Calculated properties

[r²SCAN with HSE06's shift] lanthanum germanium niobium titanium oxide glass (Ge/(La+Ge+Nb+Ti) = 0.23, Nb/(La+Ge+Nb+Ti) = 0.2, Ti/(La+Ge+Nb+Ti) = 0.12) (remark: a learned potential made the glass): calculated Tauc gap = 4.58 eV, refractive index at 633 nm = 2.037
[r²SCAN with HSE06's shift] tantalum hafnium silicon oxide glass (Hf/(Ta+Hf+Si) = 0.13, Si/(Ta+Hf+Si) = 0.07) (remark: a learned potential made the glass): calculated Tauc gap = 4.74 eV, refractive index at 633 nm = 2.068
[r²SCAN with HSE06's shift] silicon germanium zirconium titanium oxide glass (Si0.62Ge0.17Zr0.12Ti0.09O2) (remark: a learned potential made the glass): calculated Tauc gap = 5.10 eV, refractive index at 633 nm = 1.593
[r²SCAN with HSE06's shift] aluminum hafnium silicon oxide glass (Hf/(Al+Hf+Si) = 0.36, Si/(Al+Hf+Si) = 0.14) (remark: a learned potential made the glass): calculated Tauc gap = 6.02 eV, refractive index at 633 nm = 1.842
[r²SCAN with HSE06's shift] Sb–S glass (45 at.% Sb and 55 at.% S) (remark: a learned potential made the glass; this method failed a lab check: Tauc gap, between like materials): calculated Tauc gap = 1.37 eV
[r²SCAN with HSE06's shift] SiYAlON glass (31 at.% Si, 7.1 at.% Y, 3.8 at.% Al, 18 at.% O and 40.1 at.% N) (remark: a learned potential made the glass): calculated Tauc gap = 4.43 eV, refractive index at 633 nm = 1.983
[r²SCAN with HSE06's shift] amorphous Al54Ba25Si16Sr5 oxynitride with 12% N (remark: a learned potential made the glass): calculated Tauc gap = 4.95 eV, refractive index at 633 nm = 1.711
[r²SCAN with HSE06's shift] amorphous Al47Y26Si14B13 oxynitride with 32% N (remark: a learned potential made the glass): calculated Tauc gap = 4.63 eV, refractive index at 633 nm = 1.878
[r²SCAN with HSE06's shift] lanthanum silicon aluminum titanium oxide glass (Si/(La+Si+Al+Ti) = 0.3, Al/(La+Si+Al+Ti) = 0.11, Ti/(La+Si+Al+Ti) = 0.07) (remark: a learned potential made the glass): calculated Tauc gap = 4.88 eV, refractive index at 633 nm = 1.886
[r²SCAN with HSE06's shift] Ge–P–Te–Se glass (44 at.% Ge, 14 at.% P, 24 at.% Te and 18 at.% Se) (remark: a learned potential made the glass; this method failed a lab check: Tauc gap, between like materials): calculated Tauc gap = 0.459 eV
[r²SCAN with HSE06's shift] aluminum barium silicon zirconium oxide glass (Ba/(Al+Ba+Si+Zr) = 0.25, Si/(Al+Ba+Si+Zr) = 0.16, Zr/(Al+Ba+Si+Zr) = 0.05) (remark: a learned potential made the glass): calculated Tauc gap = 5.86 eV, refractive index at 633 nm = 1.666
[r²SCAN with HSE06's shift] SiAlON glass (27.2 at.% Si, 11.1 at.% Al, 43.2 at.% O and 18.5 at.% N) (remark: a learned potential made the glass): calculated Tauc gap = 5.73 eV, refractive index at 633 nm = 1.701
[r²SCAN with HSE06's shift] Ge–As–P–Se glass (16 at.% Ge, 18 at.% As, 7 at.% P and 59 at.% Se) (remark: a learned potential made the glass; this method failed a lab check: Tauc gap, between like materials): calculated Tauc gap = 1.62 eV
[r²SCAN with HSE06's shift] SiMgON glass (26.3 at.% Si, 14.8 at.% Mg, 41.8 at.% O and 17.1 at.% N) (remark: a learned potential made the glass): calculated Tauc gap = 5.33 eV, refractive index at 633 nm = 1.710
[r²SCAN with HSE06's shift] AlSiON glass (31.2 at.% Al, 9.3 at.% Si, 47.6 at.% O and 11.9 at.% N) (remark: a learned potential made the glass): calculated Tauc gap = 5.22 eV, refractive index at 633 nm = 1.728
[r²SCAN with HSE06's shift] aluminum hafnium scandium silicon oxide glass (Hf/(Al+Hf+Sc+Si) = 0.27, Sc/(Al+Hf+Sc+Si) = 0.16, Si/(Al+Hf+Sc+Si) = 0.05) (remark: a learned potential made the glass): calculated Tauc gap = 5.79 eV, refractive index at 633 nm = 1.872